Simulation summary

single Ru adatom on Si(100)-(2×1), with one OH and one H on each dimer, and every OH on the same side of the row, including any reaction with the surface by rev-vdW-DF2 (remark: the same calculation in r2SCAN+rVV10 missed its lab check; may include a change of the surface itself; an atom lies within the surface; it reacts with the surface, and a lower structure may well be missing) → binding energy against the free atom (positive if bound) 6.17 eV
Sb/Rh(111) (single adatom), unreacted with the surface by GGA-PBEsol (remark: the same calculation in r2SCAN+rVV10 missed its lab check) → binding energy against the free atom (positive if bound) 5.00 eV